{"formula": "Zr5TiZn2In4", "sg": "I4/mmm", "xc": "DFT-LDA", "remark": "doubtful: it includes the strain energy of another functional's geometry", "formation energy per atom [eV atom⁻¹]": -0.33}
{"formula": "PdYP", "sg": "F-43m, #216", "xc": "DFT (PBEsol)", "formation energy per atom [eV atom⁻¹]": -1.08}
{"formula": "GaPt2Sc", "sg": "I-4m2, #119", "xc": "DFT (r2SCAN)", "formation energy per atom [eV atom⁻¹]": -1.01}
{"formula": "AlGaIn3As5", "sg": "R3m, #160", "xc": "DFT (PBEsol)", "formation energy per atom [eV atom⁻¹]": -0.24}
{"formula": "PbSnSeTe", "sg": "Pmn2_1, #31", "xc": "optB86b-vdW", "remark": "doubtful: it includes the strain energy of another functional's geometry", "formation energy per atom [eV atom⁻¹]": -0.38}
{"formula": "GaTa2C", "sg": "R-3m, #166", "xc": "vdW-DF", "remark": "doubtful: it includes the strain energy of another functional's geometry", "formation energy per atom [eV atom⁻¹]": -0.41}
{"formula": "AlCu2Pd", "sg": "P4/mmm, #123", "xc": "hybrid DFT (HSE06)", "remark": "doubtful: it includes the strain energy of another functional's geometry", "formation energy per atom [eV atom⁻¹]": -0.48}
{"formula": "Ag2MgSe4", "sg": "I4_1/a, #88", "xc": "PET-OMAD-S (machine-learned potential)", "formation energy per atom [eV atom⁻¹]": -0.25}
{"formula": "TaNa2RbSe4", "sg": "I-42m, #121", "xc": "DFT-LDA", "remark": "doubtful: it includes the strain energy of another functional's geometry", "formation energy per atom [eV atom⁻¹]": -0.97}
{"formula": "TaAgS3", "sg": "Cmcm, #63", "xc": "BEEF-vdW", "remark": "doubtful: it includes the strain energy of another functional's geometry", "formation energy per atom [eV atom⁻¹]": -0.70}
{"formula": "Hf4N4AtBr3", "sg": "Fmm2, #42", "xc": "LAK", "remark": "doubtful: it includes the strain energy of another functional's geometry", "formation energy per atom [eV atom⁻¹]": -1.93}
{"formula": "ZnMg6S2Se5", "sg": "R3m, #160", "xc": "DFT (PBEsol)", "formation energy per atom [eV atom⁻¹]": -1.18}
{"formula": "GaAu3Ba2", "sg": "Pmm2, #25", "xc": "PET-OMat-S (machine-learned potential)", "formation energy per atom [eV atom⁻¹]": -0.70}
{"formula": "Al3GaAs2PSb", "sg": "Pm, #6", "xc": "DFT-LDA", "formation energy per atom [eV atom⁻¹]": -0.37}
{"formula": "ZnHg3Se4", "sg": "R3m, #160", "xc": "DFT (r2SCAN)", "formation energy per atom [eV atom⁻¹]": -0.38}
{"formula": "calcium nitride chloride (Ca2NCl)", "sg": "R-3m, #166", "xc": "optB88-vdW", "remark": "doubtful: it includes the strain energy of another functional's geometry", "formation energy per atom [eV atom⁻¹]": -1.87}
{"formula": "PdInAu2Sb2", "sg": "R3m, #160", "xc": "DFT (r2SCAN)", "formation energy per atom [eV atom⁻¹]": -0.08}
{"formula": "La2K2SSe3", "sg": "P3m1, #156", "xc": "SevenNet-0+D3(BJ) (machine-learned potential)", "formation energy per atom [eV atom⁻¹]": -1.91}
{"formula": "PbSiGe6", "sg": "I-4, #82", "xc": "SCAN", "formation energy per atom [eV atom⁻¹]": 0.10}
{"formula": "AuLaTe2", "sg": "C2/m, #12", "xc": "DFT (r2SCAN)", "formation energy per atom [eV atom⁻¹]": -1.10}
{"formula": "Mg3HgZn2S2Se4", "sg": "P1", "xc": "DFT-LDA", "formation energy per atom [eV atom⁻¹]": -0.93}
{"formula": "lanthanum aluminium oxide (LaAlO3)", "sg": "P6_3/mmc, #194", "experimental value": "LaAlO3 (perovskite, R-3c): formation enthalpy = -1801.6 kJ/mol, or -3.7345 eV/atom (298 K)", "xc": "DFT (PBEsol)", "formation energy per atom [eV atom⁻¹]": -3.13}
{"formula": "KSbTe2", "sg": "R3m, #160", "xc": "DFT (r2SCAN)", "formation energy per atom [eV atom⁻¹]": -0.61}
{"formula": "BaSrFe2O6", "sg": "Fm-3m", "xc": "DFT (PBEsol)", "formation energy per atom [eV atom⁻¹]": -2.06}
{"formula": "La2YMgO", "sg": "P4/mmm, #123", "xc": "MACE-MPA-0 (machine-learned potential)", "formation energy per atom [eV atom⁻¹]": -1.25}
{"formula": "Y4N2Br3Cl3", "sg": "Cm, #8", "xc": "DFT (PBEsol)", "formation energy per atom [eV atom⁻¹]": -2.13}
{"formula": "dipotassium tetrachlorozincate (K2ZnCl4)", "sg": "I4/mmm, #139", "xc": "hybrid DFT (HSE06)", "formation energy per atom [eV atom⁻¹]": -1.73}
{"formula": "GaMg2Ge", "sg": "R3m", "xc": "DFT (r2SCAN)", "formation energy per atom [eV atom⁻¹]": 0.04}
{"formula": "Sr2LiO2Br", "sg": "R-3m", "xc": "r2SCAN+D4", "remark": "doubtful: it includes the strain energy of another functional's geometry", "formation energy per atom [eV atom⁻¹]": -2.58}
{"formula": "Lu2WMo", "sg": "P4mm", "xc": "r2SCAN+SOC", "formation energy per atom [eV atom⁻¹]": 0.15}
{"formula": "GaPdV", "sg": "P-62m, #189", "xc": "DFT (r2SCAN)", "formation energy per atom [eV atom⁻¹]": -0.32}
{"formula": "Ba3TaNbO8", "sg": "R3m", "xc": "DFT (PBEsol)", "formation energy per atom [eV atom⁻¹]": -2.99}